Formula; Space group; System; Theory; Result
K2TaBr6; Fm-3m, no. 225; -; SevenNet-l3i5 (machine-learned potential); enthalpy of formation -1.40 eV atom⁻¹
Mo4V; I4/m, no. 87; -; PET-OMat-S (machine-learned potential); enthalpy of formation -0.08 eV atom⁻¹
GeSi4; Imm2, no. 44; -; vdW-DF-C09; calculated direct band gap 0.750 eV
AgCuHgSnTe4; I-4; +3% uniaxial strain along [100], other dimensions held; optB88-vdW; calculated band gap Eg 0.00 eV